Formula, Space group, System, Method, Remark, γ_surf [J/m2], experiment
Al1 N1, -, "(101̄0) slab, 10.8 Å thick layer", PBEsol, doubtful: it includes the strain energy of another functional's geometry, 2.27, -
F6 Ti1 Tl2, "P3̄m1, No. 164", "(112̄0) slab, 11.8 Å thick layer", r2SCAN, doubtful: it includes the strain energy of another functional's geometry, 0.22, -
Pt2 Si3, "P6₃/mmc, No. 194", "(0001) slab, 6.1 Å thick layer", PBE, -, 1.12, -
B20 MnSi, -, "(0 0 1) slab, 8.9 Å thick layer", PET-OMat-S (machine-learned potential), -, 2.06, -
ferroelectric LiTaO₃, -, "(112̄0) slab, 10.3 Å thick layer", PBEsol, -, 1.34, -
hcp Ag, -, "(0001) slab, 12.0 Å thick layer", PBE, -, 0.75, Ag (Fm-3m): mean surface energy = 1.14 J/m²
Al2 Ga2 Sr1, "Imm2, No. 44", "(0 1 0) slab, 4.5 Å thick layer", PBE, doubtful: it includes the strain energy of another functional's geometry, 0.81, -
AgCuS, Cmcm, "(100) surface, 7.8 Å film", r2SCAN, doubtful: it includes the strain energy of another functional's geometry, 0.31, -